Calculated properties

AgZnGaTe3 [Cm, no. 8] / DFT-HSE06 / computed direct gap Eg^dir: 0.98 eV
Mg2Ti3Pd19Au4 [C2/m, no. 12] / DFT-r2SCAN / shear modulus G: 61 GPa / E: 164 GPa
(100) Zr7C2N6 surface [P4332, no. 212] / DFT-PBEsol / workfunction: 3.15 eV
Y7Cu15ZnTaO32 [P1, no. 1] / r2SCAN+U / density: 6.44 g/cc / E_compound − E_competing phases: 32 meV per atom
MgNiO3 [P-31c], (0001) surface / r2SCAN+rVV10 / IE (semilocal DFT): 8.13 eV / EA (semi-local DFT): 6.73 eV
CdIn6SnP8 [F-43m, no. 216] / r2SCAN+rVV10 / volume: 25.5 Å^3/atom
GdSI [Pmmn, no. 59] / DFT-HSE06 / computed direct gap Eg^dir: 3.58 eV
Pa2Ni9P [Pmmm, no. 47] / DFT-r2SCAN / shear modulus G: 75 GPa / E: 201 GPa
RbY21Ni14Si14Cl14 [R-3, no. 148] / r2SCAN+rVV10 / heat of formation: -1.42 eV atom⁻¹
Cd2BeTe3 [Cc] / r2SCAN+rVV10 / heat of formation: -0.48 eV atom⁻¹
PaO(BO3) [Amm2, no. 38], (010) facet / r2SCAN+rVV10 / surface energy: 0.76 J/m^2
Gd12Mg3Al10Si6O48 [R-3, no. 148] / DFT-r2SCAN / heat of formation: -3.44 eV atom⁻¹
YSc22MoSe24S24 [P1, no. 1] / DFT-r2SCAN (remark: the magnetic order is undecided) / largest site-resolved magnetic moment: 1.92 Bohr magnetons / magnetization: 0.02 T / energetic preference for ferromagnetism over the lowest-lying alternative ordering: 0.0 meV per magnetic atom
Y5Ru3 [I4/mcm, no. 140] / DFT-r2SCAN / shear modulus G: 17 GPa / E: 48 GPa
KNb2AsS2 [P-6m2, no. 187] / r2SCAN+rVV10 / bulk modulus B0: 99 GPa
(100) La16YIr15O48 surface [P-1, no. 2] / DFT-r2SCAN / surface energy: 1.49 J/m^2